DFT results

gaseous ScI2⁻, singlet, anion of: scandium diiodide by ωB97M-V//ωB97X-D3(BJ) (remark: spin-contaminated) -> ΔE_elec(triplet − singlet) 0.29 eV